First-principles data

braunite Mn7SiO12 | PBE+U | bulk modulus 152 GPa